crystal, system, method, remark, result
gas-phase reaction Mo(CO)5 + Si(NH2)(OSiH3)3 → MoH(NHSi(OSiH3)3)(CO)5, second reactant: a molecular model of an amino group on oxide; surface modeled: silicon oxynitride, ωB97X-D3(BJ), the path may end in a higher isomer of the product, H–N distance in the product (broken bond) 3.71 Å; Mayer bond index for the cleaved H-N bond in the product 0.02; Mayer's bond order for the new molybdenum-hydrogen bond in the reaction product 0.69
product complex of the gas-phase protolysis Nb((CH3)3CN)(N(CH3)2)3 + HI → Nb((CH3)3CN)(N(CH3)2)2I + HN(CH3)2, singlet, ωB97X-D3(BJ), -, H–N distance (bond formed in the reaction) 1.02 Å; MBO of the H–N bond that forms in the reaction 0.93
reactant complex of the gas-phase protolysis Nb((CH3)3CN)(N(CH3)2)3 + N2H4 → Nb((CH3)3CN)(N(CH3)2)2(NH2NH) + HN(CH3)2, singlet, ωB97X-D3(BJ), -, H–N distance (bond formed in the reaction) 2.13 Å; MBO of the H–N bond that forms in the reaction 0.03